DFT results

elementary step *HF → *F + *H on the Al-terminated (110) surface of Al3Ta / optB88-vdW//rev-vdW-DF2 (remark: not checked against measurements) / ΔE_rxn (species adsorbed separately): -1.43 eV
4H-silicon carbide, vacancy-Ge pair (V_C–Ge_Si), 4H polytype, charge +1, spin 1/2, on the hexagonal site of Si and the quasi-cubic site of C, about Cs symmetry, nucleus: Ge with 3 C at 1.95 to 2.01 Å, part of the defect, 3.12 Å from the atom with the most spin / DD-PBE0 on HSE06 geometries (remark: the isotropic part lacks core polarization) / isotropic ⁷³Ge hyperfine constant: -83.5 MHz / anisotropic ⁷³Ge hyperfine coupling constant b (A∥ = a + 2b): -7.01 MHz